First-principles data

formula	symmetry	case	theory	remark	result
CH₃F on bare TiO₂ anatase (101)	-	undissociated, 0.86 molecules/nm²	r²SCAN+rVV10	-	shortest bond from adsorbate F to surface Ti 2.25 Å; largest change in d(C–F) from the free to the adsorbed molecule 0.036 Å; largest change in d(C–H) from the free to the adsorbed molecule -0.004 Å
gas-phase dissociation HCOOMe → CH3OCO + H	-	parent molecule: methyl formate	ωB97M-V//ωB97X-D3(BJ)	not checked against measurements	bond dissociation energy at 0 K 4.22 eV
Sr–Cs pair (neutral atoms, isolated)	-	lowest electronic state found, interaction energy divided by the bare nuclear Coulomb repulsion	scalar-relativistic r²SCAN	not checked against measurements	screening function at an interatomic distance of 0.35 Å 0.0948; screening function at an interatomic distance of 0.4 Å 0.0742; screening function at an interatomic distance of 0.45 Å 0.0597; screening function at an interatomic distance of 0.5 Å 0.0492; screening function at an interatomic distance of 0.6 Å 0.0345; screening function at an interatomic distance of 0.7 Å 0.0239
*CHCHCHC → *CCHCHC + *H over Ir(111)	-	-	RPBE//rev-vdW-DF2	not checked against measurements	ΔE of reaction with adsorbates at infinite separation -0.22 eV
aqueous conversion of [Y(OH)3(H2O)4] (capped octahedral, singlet) to [Y(OH)3(H2O)3] (octahedral, singlet)	-	water gained or lost referenced to the liquid	ωB97M-V/SMD//B3LYP-D4 with no outer waters	not checked against measurements	standard Gibbs energy change at 25 °C -18.1 kJ/mol
Σ67 (337)[1-10] symmetric tilt grain boundary in rock-salt TiC	-	-	RPBE	not checked against measurements	interfacial energy of the grain boundary 1.818 J m⁻²
substrate-free ZrO₂ film with a thickness of 8 cation layers, cut parallel to the (011) plane of the polar Pca21 crystal	-	c as polar axis, both surfaces N-substituted, each with 1 × 2 N replacing 1 × 3 O per 38 Å²	r²SCAN+rVV10	not checked against measurements	total energy of the corresponding bulk phase relative to the bulk m-phase (P21/c) 34.8 meV per cation
4H-carborundum	-	Co atom occupying a Si lattice site, lattice site of multiplicity 2 and Wyckoff letter b, bonded to 4 C, bond lengths averaging 1.89 Å	r²SCAN with HSE06 band edges	this method missed its lab check on levels	zero-phonon energy for hole capture at a centre of charge -1 1.72 eV; lattice reorganization energy λ (h⁺ capture, initial q = -1) 0.28 eV; average vibrational quantum for hole capture by a center of charge -1 82 meV; lower bound on the Huang–Rhys factor S for hole capture in charge state -1 3.4; classical barrier for nonradiative hole capture in charge state -1 1.88 eV; emission bandwidth at 300 K for hole capture by a center of charge -1 0.37 eV
the reaction CH3NC(CH3)(O)NCH3* → CH3NC(CH3)O* + CH3N* on Rh(111)	-	-	harmonic transition-state theory on r²SCAN+rVV10//rev-vdW-DF2	the same calculation in rev-vdW-DF2 missed its lab check on barriers; the slab's lower magnetic state isn't used	log10(kf/s⁻¹) at 200 °C 11.1; log10(kf/s⁻¹) at 300 °C 11.6; log10(kf/s⁻¹) at 400 °C 11.9; common logarithm of the rate constant of the back reaction in s⁻¹ per site, at 300 °C and unit coverages -5.7
gas-phase reaction [Al(NHMe)3]2 → 2 Al(NHMe)3	-	-	a collision-limit estimate on r²SCAN-D4//PBE0-D3(BJ)	not checked against measurements	upper-bound log10 k(p→∞) at 200 °C, with k in s⁻¹ -4.6; upper-bound log10 k(p→∞) at 300 °C, with k in s⁻¹ -0.2; upper-bound log10 k(p→∞) at 400 °C, with k in s⁻¹ 2.8
monoclinic hafnium(IV) oxide	#14	Zr-C pair (Zr_Hf–C_O), charge -2, on the O site with 4 Hf at 2.14 to 2.25 Å, atom: C with 1 Zr at 2.10 Å, 3 Hf at 2.10 to 2.16 Å and 3 O at 2.64 to 2.73 Å, part of the defect	PBEsol ΔSCF on r²SCAN geometries	such values missed their lab check	C 1s core-level binding energy shift relative to interstitial C in charge state +4 -11.59 eV
a-In–Ga–Zn–O with cation ratio In:Ga:Zn = 3:1:1	-	O atom (neighbours Ga at 2.01 Å (which has 5 O), In at 2.20 Å (5 O), In at 2.20 Å (5 O), In at 2.27 Å (5 O)), undefected host, quenched structure no. 3, broadening width 1 eV, energies corrected to reproduce the experimental peak in ZnO	LAK with a full core hole on r²SCAN geometries	such values missed their lab check; a learned potential made the glass	O K-edge onset energy (σ = 0.25 Mb) 531.69 eV; centroid energy of the O K-edge absorption spectrum between 528 and 548 eV 538.51 eV; position of the 1st of 3 absorption peaks at the O K edge 533.1 eV; energy position of oxygen K-edge XANES peak 2 of 3 539.1 eV; oxygen K-edge NEXAFS peak position (3rd peak out of 3) 544.1 eV
interstitially incorporated O₂ molecule in amorphous indium-zinc oxide (In:Zn molar ratio of 1:2)	-	at a site beside a void where it rests at charge 0 as a triplet O2 molecule, with O bonded to Zn at 2.17 Å, Zn at 2.43 Å, and O bonded to no metal	DD-PBE0	a learned potential made the glass; not checked against measurements, and a related check on crystals missed; one site in one model	U_eff 0.89 eV
amorphous WN with one W atom replaced by Pt	-	mean across local environments, one per site	RPBE on r²SCAN geometries	not checked against measurements; a learned potential made the glass; some hops end in hardly any well; some hops don't start from their lowest state; sites were chosen for an easy hop of the host's atom	vacancy-mediated migration barrier into an adjacent W vacancy 1.05 eV
β-gallium sesquioxide	#12	N-N pair (N_O–N_O), charge -1, spin 1/2, on the O site with 3 Ga at a mean 1.87 Å and the O site with 3 Ga at a mean 1.87 Å, about C2h symmetry, nucleus: N with 3 Ga at 1.85 to 1.90 Å, part of the defect and with the most spin, mean of 2 alike	HSE	this charge is never the stable one	smallest-magnitude principal value of the ¹⁴N hyperfine tensor 27.6 MHz; nitrogen-14 hyperfine interaction tensor eigenvalue with the middle absolute value 27.6 MHz; largest-magnitude principal value of the ¹⁴N hyperfine tensor 101 MHz; core-polarization contribution to the ¹⁴N isotropic hyperfine coupling constant -24.6 MHz
gas-phase reaction SbH2(SiH3) → SbH + SiH4	-	-	PBE0-D3(BJ)	not checked against measurements	ΔH_298K for the reaction 129.8 kJ/mol; entropy of reaction at 298 K and 1 bar 111 J/(mol K)
TiO₂ (rutile)	-	P42/mnm structure, (001) layer retaining 50% of its full misfit strain on RhO₂	DD-PBE0 on r²SCAN+rVV10 geometries	not checked against measurements	calculated energy band gap 3.01 eV
α-quartz GeO2	P3121	interstitial H next to interstitial H, in its lowest form at each charge	DD-r²SCAN	not checked against measurements	defect relaxation volume for q = 0 17.2 Å³; rate of change of formation energy with (001) in-plane biaxial tensile strain at charge 0 -73 meV/%; dE_f/dε for uniaxial stress ∥ [100] (ε > 0 in tension, q = 0, min. over orientations) -31 meV/%; strain derivative of the defect formation energy for uniaxial stress along [100] (tensile strain positive), charge state 0, maximum over defect orientations -18 meV/%
an O vacancy holding two H in amorphous In-Ga-Zn oxide (In:Ga:Zn = 2:1:3)	-	mean over sites	HSE	a learned potential made the glass; not checked against measurements	ΔE‡ of the lowest-barrier H hop among metals, defect charge 0 0.65 eV
the reaction OH* → H* + O* on Si-terminated tetragonal MoSi2(112)	-	-	harmonic transition-state theory on rev-vdW-DF2	this method missed its lab check on barriers; the surface itself rearranges	log10(kf/s⁻¹) at 200 °C -1.8; log10(kf/s⁻¹) at 300 °C 0.6; log10(kf/s⁻¹) at 400 °C 2.4; common logarithm of the rate constant of the back reaction in s⁻¹ per site, at 300 °C and unit coverages 0.0
extra O atom at an interstitial site near the amorphous Al₂O₃/amorphous InGaZn₄O₇ interface	-	in Al₂O₃ (amorphous), d = 1.4 Å from interface 2, bonded neighbours 2 Al + 1 In and 2 Al + 1 In in charge states +1 and -2, respectively	HSE	one site in one model; a metastable level; the glass itself may hold the carrier; the defect moves or rebonds away from this site; its depth differs with its charge; this method missed its lab check	E(0/-1) − EV, with EV of amorphous InGaZn₄O₇ 1.83 eV; depth of the (0/-1) defect level below the conduction band edge of amorphous InGaZn₄O₇ 0.64 eV; E(0/-1) − EV, with EV of amorphous Al₂O₃ 1.85 eV; depth of the (0/-1) defect level below the conduction band edge of amorphous Al₂O₃ 3.58 eV
wurtzite GaN	P63mc	Ge on Ga's site next to Li on Ga's site, charge -1, Cs symmetry, local vibrational mode: the 3rd highest of 8, in a phonon gap	PBEsol at r²SCAN's lattice	its lab check passed, but had no case like this	mode frequency (harmonic) 506 cm^-1
P substituting for Al at the (211) twin boundary in θ-CuAl2	-	1.36 solute atoms per nm²	r²SCAN + Landauer transport	this method missed its lab check on pure metals' clean boundaries; may include another fault beside the boundary; may not be converged	ΔRA relative to the clean boundary 0.133 fΩ m²; resistance–area product (RA) 1.05 fΩ m²; mean electron reflectance 49.9 %; area-normalised Landauer conductance, G/A 0.4770 ×10¹⁵ S/m²
Si(001)-2×1 surface with a single subsurface Ge atom beneath the reactive site, otherwise clean	-	reaction Cl* + H* → HCl(g) (recombinative desorption) at the two atoms of one dimer (Si-Cl and Si-H), 2.36 nm² slab cell	rev-vdW-DF2//r²SCAN+rVV10	not checked against measurements	reaction energy with products at infinite separation 2.65 eV; pre-desorption reaction energy (to adsorbed products) 2.58 eV; energy of desorption of the gaseous product 0.07 eV